formula & space group & case & method & remark & result \\
\hline
BeSO4 & I-4 & at 1.5 GPa & PET-MAD-S 1.6 (machine-learned potential) & - & direction-averaged lattice contribution to the thermal conductivity at room temperature 19.23 W m⁻¹ K⁻¹; phonon thermal conductivity κ$_{ph}$ in the plane normal to c at room temperature 19.79 W m⁻¹ K⁻¹; c-axis lattice thermal conductivity at room temperature 18.10 W m⁻¹ K⁻¹; isotropic average of the lattice thermal conductivity tensor at room temperature in the absence of isotopic disorder 19.28 W m⁻¹ K⁻¹ \\
ScAl$_4$As$_5$ & I$\bar{4}$ & - & AM05 & - & V/N 24.0 A^3/atom \\
InAlP2 & R3m & +2% biaxial strain in the (11-20) plane & r2SCAN & - & static dielectric constant ε$_0$ 11.2 \\
TaPt & Pmma & +1% uniaxial strain along [001] & HSE06 & without LO-TO splitting & highest Γ-point phonon frequency 181 cm⁻¹ \\